First-principles data

According to HSE06 on r2SCAN geometries, a Zn atom (bonded to 4 O; 3.48 Å from the defect) (the higher in coupling of 2 such) at an O vacancy with one H 2.8 Å away (charge -1; as H on metal; the missing O was bonded to 1 Ga and 2 Zn; the metals nearest to the vacant site are Zn at 1.5 Å, Ga at 1.6 Å, Zn at 1.9 Å, Zn at 3.2 Å and Zn at 3.5 Å) in amorphous gallium-zinc oxide (1:5 Ga:Zn) (remark: such values missed their lab check; a learned potential made the glass; metals trap two of the electrons, and in HSE06 such forms are almost never as stable as charge +1) has a nuclear quadrupole coupling constant C_Q of ⁶⁷Zn of 21.0 MHz.
At the r²SCAN level, a Zn atom (bonded to 3 O at 1.84 to 2.01 Å) in amorphous Ga-Zn oxide (Ga:Zn = 1:2) (defect-free, quenched sample 7) (remark: such values missed their lab check; a learned potential made the glass) shows a nuclear quadrupole coupling constant C_Q of ⁶⁷Zn of 53.1 MHz and an asymmetry parameter of the nuclear quadrupole interaction of 0.50.